At the DFT-r2SCAN level, vanadium at the Sn position (next to 2 S and 4 Te) in monoclinic TiSn3S4Te4 [C2] (substituted fraction x = 1/6) shows a DOS within ~0.4 eV of EF of 0.381 states/eV per atom.
According to WC, a neutral Ni antisite on the Zn site (next to 10 Zn) in triclinic YNiZn11 [P-1] (26-site supercell) has a DOS within ~0.4 eV of EF of 0.409 states/eV per atom.
According to HSEsol, Mn at the Co position in tetragonal Mo2IrCo [P4/mmm] (substituted fraction x = 1/8) has a DOS within ~0.4 eV of EF of 0.504 states/eV per atom.
At the DFT (LDA) level, α-cobalt [P6_3/mmc] shows a DOS within ~0.4 eV of EF of 1.123 states/eV per atom, a near-EF spin polarization of -33.04 % and a largest local spin magnetic moment μ_spin of 1.575 μ_B. In experiments on it, the ordered moment is 1.72 μB (for Co, 0 K, neutron diffraction).
According to DFT-r2SCAN, Pb substituting for Pd in MoSi2-type Ti2Pd [I4/mmm] (1 in 9) has a DOS within ~0.4 eV of EF of 0.758 states/eV per atom.
According to DFT-r2SCAN, a neutral Ge vacancy defect (site 2 of 11) in monoclinic SnGe11 [Pm] (24-site supercell) (remark: doubtful: a label or description may not fit the structure that was computed) has a DOS within ~0.4 eV of EF of 0.159 states/eV per atom.
According to DFT-PBEsol, Pd substituting for Au in AuAg2 [Immm] (1 in 9) (remark: doubtful) has a DOS within ~0.4 eV of EF of 0.239 states/eV per atom.
At the DFT (LDA) level, a neutral Si vacancy defect (site 2 of 2) in orthorhombic V12NiSi3 [Pmmm] (32-site supercell) shows a DOS within ~0.4 eV of EF of 1.212 states/eV per atom.
According to DFT-PBEsol, a neutral O interstitial defect in hexagonal Sc6MnAs2 [P-62m] (27-site supercell) has a DOS within ~0.4 eV of EF of 0.797 states/eV per atom.
At the HSE12s level, a neutral Bi vacancy defect (site 2 of 2) in rhombohedral La8Bi4SbTe3 [R-3m] (32-site supercell) shows a DOS within ~0.4 eV of EF of 0.406 states/eV per atom.
According to DFT-HSE06, In substituting for Nb in D022 NbAl3 [I4/mmm] (20% In) has a DOS within ~0.4 eV of EF of 0.336 states/eV per atom.
According to mBEEF, monoclinic Ti3Nb3C2As2 [Cm] has a DOS within ~0.4 eV of EF of 0.468 states/eV per atom.
According to rMS-RPBEl, a neutral Bi vacancy defect in tetragonal Cs2Lu2Bi2S [I4/mmm] (35-site supercell) has a DOS within ~0.4 eV of EF of 0.178 states/eV per atom.
According to DFT-r2SCAN, Ru at the Fe position in alpha-iron disilicide (substituted fraction x = 1/8) has a DOS within ~0.4 eV of EF of 0.387 states/eV per atom.
At the DFT-HSE06 level, Pt at the Cu position in tetragonal SrCuO2 (substituted fraction x = 1/8) shows a DOS within ~0.4 eV of EF of 0.148 states/eV per atom.
According to HSE12s, tetragonal LaRu2Sb2 [P4/nmm] has a DOS within ~0.4 eV of EF of 0.487 states/eV per atom.
At the DFT-r2SCAN level, Na at the Co position in fct CoPt (substituted fraction x = 1/16) shows a DOS within ~0.4 eV of EF of 0.782 states/eV per atom, a near-EF spin polarization of -62.10 %, a total magnetization of the cell of 36.46 μ_B and a largest local spin magnetic moment μ_spin of 2.168 μ_B.
According to optB88-vdW, tetragonal Ta2Se [P4/nmm] has a DOS within ~0.4 eV of EF of 0.596 states/eV per atom.
According to DFT-PBEsol, a neutral Zn antisite on the Sb site (5-fold site) in tetragonal Ti2ZnSb3 [P-4m2] (24-site supercell) has a DOS within ~0.4 eV of EF of 0.707 states/eV per atom.
According to SCAN+rVV10, Bi at the Sn position (site 1 of 2) in a sheet of Sn3Se4 (substituted fraction x = 1/12) (remark: doubtful: the cells may differ in a second way, such as a distortion that only some of them made, so their differences needn't come from the stated change) has a DOS within ~0.4 eV of EF of 0.404 states/eV per atom.
At the DFT-r2SCAN level, monoclinic YRuO4 [P2_1/c] shows a DOS within ~0.4 eV of EF of 0.552 states/eV per atom.
At the DFT-r2SCAN level, Li substituting for Sn in Cu2SnTe3 [Cm] (1 in 5) shows a DOS within ~0.4 eV of EF of 0.342 states/eV per atom.
According to r2SCAN+SOC, monoclinic Ca4La3YIr4Zn4 [C2] has a DOS within ~0.4 eV of EF of 0.620 states/eV per atom.
According to DFT-PBEsol, Mn at the Pd position in tetragonal Pt2PdNi6 [P4_2/mnm] (substituted fraction x = 1/4) has a DOS within ~0.4 eV of EF of 1.449 states/eV per atom, a near-EF spin polarization of -48.17 %, a total magnetization of the cell of 22.99 μ_B and a largest local spin magnetic moment μ_spin of 3.254 μ_B.
According to DFT-PBEsol, Ge at the In position (next to 8 In and 4 Y) in tetragonal YScIn6 [P4/mmm] (substituted fraction x = 1/24) has a DOS within ~0.4 eV of EF of 0.422 states/eV per atom.
At the WC+SOC level, tetragonal ordered In0.5Ga0.5P [P4/mmm] shows a DOS within ~0.4 eV of EF of 0.470 states/eV per atom.
At the DFT-PBEsol level, HfTi5N4 [P-1] shows a DOS within ~0.4 eV of EF of 0.539 states/eV per atom.
According to SCAN+rVV10, a neutral Ge vacancy (next to 2 Ge, 1 Mo and 5 Pt) in MoPt2SiGe2 [Pmc21] (24-atom cell) has a DOS within ~0.4 eV of EF of 0.307 states/eV per atom.
At the DFT-PBEsol level, Ti at the Mo position in tetragonal ordered W0.75Mo0.25Si2 [P4/mmm] (substituted fraction x = 1/4) shows a DOS within ~0.4 eV of EF of 0.180 states/eV per atom.
At the v2-sregTM level, Cr6Rh5Pt [Immm] (remark: doubtful) shows a DOS within ~0.4 eV of EF of 0.979 states/eV per atom and a near-EF spin polarization of 16.24 %.
At the DFT-PBEsol level, a neutral W antisite on the Pd site (site 1 of 5) in tetragonal WPd12Sn3 [P4/mmm] (32-site supercell) shows a DOS within ~0.4 eV of EF of 0.527 states/eV per atom.
At the DFT-PBEsol level, Mo at the Mn position in tetragonal LaMn2GeSi [I4mm] (substituted fraction x = 1/10) shows a DOS within ~0.4 eV of EF of 0.689 states/eV per atom, a near-EF spin polarization of -14.51 %, a total magnetization of the cell of 16.5 μ_B and a largest local spin magnetic moment μ_spin of 2.048 μ_B.